Compound  Symmetry  Method  Wavelength of the dip in reflectivity [nm]  dip reflectance [%]
monoclinic Sc4GeSbTe2  P2/m, no. 10  r²SCAN  480  36